{"formula": "TiTaNbC3", "sg": "I4mm", "case": "uniaxial strain ∥ [110]: -0.5%", "xc": "r²SCAN", "mean transverse strain [%]": 0.080}
{"formula": "AgCuO", "sg": "Cmme", "case": "uniaxial strain ∥ [001]: +3.6%", "xc": "GGA-PBE", "remark": "doubtful", "mean transverse strain [%]": -1.365}